Calculated properties

Calculations on rhombohedral SiGe [R3m, #160] with PET-MAD-S 1.6 (machine-learned potential) yield a formation energy of 0.0 eV atom⁻¹.

With MS2, we obtain for tetragonal Ba2AlTaO6 (barium aluminum tantalate) [P4/mmm, #123] (remark: doubtful: it includes the strain energy of another functional's geometry) a formation energy of -3.1 eV atom⁻¹.

With DFT-PBEsol, we obtain for OsC2 [Pmmn] (remark: doubtful: it includes the strain energy of another functional's geometry) a formation energy of 1.0 eV atom⁻¹.

Calculations on orthorhombic HfCoNiSi2 [F222, #22] (F222-ordered) with PET-OMat-S (machine-learned potential) yield a formation energy of -0.7 eV atom⁻¹.

Calculations on monoclinic Zr2S2SeTe [Pm, #6] with PET-OMat-S (machine-learned potential) (remark: doubtful: it includes the strain energy of another functional's geometry) yield a formation energy of -1.2 eV atom⁻¹.

Calculations on Sc3C2Cl [P-3m1] with DFT-PBEsol yield a formation energy of -1.1 eV atom⁻¹.

With DFT-PBE, we obtain for monoclinic HfSn2GeO8 [Pm, #6] (remark: doubtful: it includes the strain energy of another functional's geometry) a formation energy of -2.0 eV atom⁻¹.

With PW91, we obtain for orthorhombic TiWSi4 [Amm2, #38] (remark: doubtful: it includes the strain energy of another functional's geometry) a formation energy of -0.2 eV atom⁻¹.